At the RPBE level, TiMoC₂ (R3̄m) (at the lattice parameters of VMoC₂) shows a density of states within about 0.2 eV of the Fermi level of 0.309 states/eV per atom and a mean Fermi velocity of 5.635 10⁵ m/s. At the LDA level, CoTiCu₂ (Pmmm) shows a density of states within about 0.2 eV of the Fermi level of 0.667 states/eV per atom, a mean Fermi velocity of 3.064 10⁵ m/s and a largest spin moment on one atom of 0.000 μB. At the rigid-ion Morse (force field) level, α-lithium aluminate (R3̄m) (+1% biaxial strain parallel to (0001)) shows an energy relative to the unstrained cell of 2.530 meV/atom and a mean in-plane stress, positive in tension of 5.016 GPa. At the rev-vdW-DF2 level, Co₃Pt₂Ni₃ (P4mm) shows a volume of 12.0 Å³/atom. According to PBEsol, PbZrO₃ (lead zirconate) (Amm2) (+1.6% biaxial (010) strain at constant perpendicular cell length) has a hole mass (harmonic mean over directions) of 0.623 m_e, an energy relative to the unstrained cell of 5.905 meV/atom and a mean in-plane stress, positive in tension of 4.349 GPa. According to MACE-MPA-0 (machine-learned potential), MnNbSi₂ (P2₁) (+1.6% axial strain along [010] at fixed cross-section) has an energy relative to the unstrained cell of 3.186 meV/atom and a uniaxial stress, positive in tension of 4.354 GPa. According to PBEsol, Ge₃Si₃N₈ (P6̄) (-0.75% biaxial strain parallel to (0001)) has a lattice constant a of 7.804 Å, a lattice constant c of 3.017 Å, a density of 4.322 g/cm³, a mean distance to the nearest neighbour of 1.766 Å, a shortest distance from Ge to its first shell of neighbours of 1.829 Å and a longest distance from Ge to its first shell of neighbours of 1.858 Å. According to r2SCAN, GaAlNP (P3m1) (remark: without LO-TO splitting) has a top optical phonon of 675 cm-1. At the PBE+D3(BJ) level, HfPtSe₄ (P2/m) (-1.6% biaxial strain parallel to (100)) shows an energy relative to the unstrained cell of 4.351 meV/atom and a mean in-plane stress, positive in tension of -1.832 GPa. At the revPBE level, NaCrSSe (R3m) shows a mean electron mass of 0.46 m_e. According to PBE, monoclinic hafnium oxide (P2₁/c) (+1% biaxial strain parallel to (010)) has a mean electron mass of 1.60 m_e. According to PET-OMAD-S+D3(BJ) (machine-learned potential), Al₃P₂As (Imm2) has a bulk modulus of 82 GPa. According to RPBE, NaCrO₂ (sodium chromite) (C2/m) (under 8 GPa) has a largest spin moment on one atom of 2.679 μB. According to PET-OMat-S (machine-learned potential), ZnCdTe₂ (P3m1) (ε_[112̄0] = -1.5%, uniaxial) has a volume of 32.7 Å³/atom. At the PBEsol level, Y₂PCl₃ (P4/mmm) (ε_[110] = +2%, uniaxial) shows a mean transverse strain of -0.446 %. According to PBE, HfSiC₂ (P6₃mc) (remark: without LO-TO splitting) has a top optical phonon of 799 cm-1.